Computed values

clean (111) surface of rhodium, F atom (bonded to S, and to Rh of the surface; one of 2 alike) of intact adsorbed SF4, adsorbed at a surface density of 1.01 × 10¹⁴ per cm² by RPBE ΔSCF on r²SCAN+rVV10 geometries (remark: not checked against measurements) -> core-level F 1s binding-energy shift (relative to F bonded to S in gaseous SF4, F-S 1.66 Å, after adding the adsorbate-free surface's work function) -3.79 eV
a bilayer of BiTeI (I-Bi-Te from the bottom) on BiTeI (Te-Bi-I from the bottom) sliding from AbC AbC to AbC BcA stacking, sites lettered from the bottom, anions in capitals by r²SCAN+rVV10 (remark: not checked against measurements) -> peak interlayer shear stress (out of AbC AbC stacking) 216 MPa
the aqueous conversion of [Ta(C6H10NO4)(OH)2(H2O)] (distorted pentagonal bipyramidal, singlet, ligand bound by 2 alcohol O, 1 amine N and 1 carboxyl O) to [Ta(C6H10NO4)(OH)2] (octahedral, singlet, ligand bound by 2 alcohol O, 1 amine N and 1 carboxyl O), balanced by liquid water; ligand, in any protonation state: bicinate by ωB97M-V/SMD//B3LYP-D4 with no outer waters (remark: not checked against measurements) -> standard Gibbs energy change at 25 °C -14.1 kJ/mol
hydroxylated bixbyite In2O3(111), with 3.4 bridging OH per nm², surface In atom (bonded to 5 O; 1.5 Å below the adsorbate-free surface's top heavy atom) beside the adsorbed product of the step O-H* + InMe3 → O-InMe2* + CH4, coverage 0.56 per nm² by r²SCAN ΔSCF on r²SCAN+rVV10 geometries (remark: its lab check passed, but had no case like this; the product may have lower forms) -> core-level In 3d5/2 binding-energy shift (relative to the substrate's own line) 0.50 eV, initial-state part of the In 3d5/2 shift (relative to the substrate's own line) 0.46 eV, final-state (screening) part of the In 3d5/2 shift (relative to the substrate's own line) 0.04 eV
tungsten diffusion along the (10-12)[1-210] symmetric tilt grain boundary in hexagonal close-packed ruthenium by r²SCAN (remark: this method missed its lab check) -> migration barrier of the pair of substitutional W and a vacancy on Ru sites (along [1-210]) 2.28 eV, migration barrier of the pair of substitutional W and a vacancy on Ru sites (along [10-1-1]) 2.59 eV
bond-breaking step HCOOH* → CHOH* + oxygen adatom on molybdenum (321) with a preadsorbed CH2CHCH2 density of 2.7 nm⁻², slab cell with a surface area of 1.11 nm² by harmonic transition-state theory on RPBE//rev-vdW-DF2 (remark: any barrier to entering the layer is left out) -> log10 of the reaction probability per collision from the gas (300 °C, if the layer doesn't block it) -3.0
amorphous ternary oxide containing indium and gallium in a mole ratio of 2 to 1, O atom (of a hydroxyl; neighbours In at 2.15 Å (which has 5 O), In at 2.20 Å (6 O), In at 2.25 Å (6 O); H at 0.986 Å; 0.99 Å from the defect) at interstitial H (charge +1; as a hydroxyl; nearest metals In at 2.5 Å, In at 2.7 Å, Ga at 2.7 Å, In at 2.7 Å and In at 2.9 Å) by r²SCAN (remark: such values missed their lab check; a learned potential made the glass) -> quadrupole coupling C_Q of ¹⁷O -5.14 MHz, field-gradient asymmetry η 0.31
Pr-substituted m-phase Hf0.5Zr0.5O2 (P21/c) with a Pr cation fraction of 18.8% and a compensating O-vacancy fraction of 4.69%, zero stress, one Hf13Zr13Pr6O61 special quasirandom structure (SQS) by LDA -> mean static permittivity (at fixed strain) 18.9, lowest principal static permittivity (at fixed strain) 16.5, middle principal static permittivity (at fixed strain) 19.2, highest principal static permittivity (at fixed strain) 21.1